Simulation summary

DD-PBE0 on HSE06 geometries run on Ge (germanium), pair made of the F interstitial and a Ge vacancy, at the measured lattice, charge 0, spin 1/2, about Cs symmetry, nucleus: Ge with 4 Ge at 2.44 to 2.47 Å, 6.08 Å from the atom with the most spin, mean of 2 alike (remark: sensitive to the k-mesh; the isotropic part lacks core polarization) finished: ⁷³Ge Fermi contact hyperfine interaction = -16.7 MHz, anisotropic ⁷³Ge hyperfine coupling constant b (A∥ = a + 2b) = -0.65 MHz